{"compound": "hexagonal B1 Fe1 Ga1 O12 P3", "space_group": "P63", "method": "r2SCAN+U", "magnetic moment per atom [μ_B/atom]": 0.00}
{"compound": "tetragonal Cs1 Er1 O2", "space_group": "I-42d", "method": "PBE0", "electronic part of the relative permittivity (ε_el)": 2.95, "lowest optical phonon frequency at Γ [1/cm]": 48, "top of the phonon spectrum at Γ with the LO–TO correction applied [1/cm]": 708}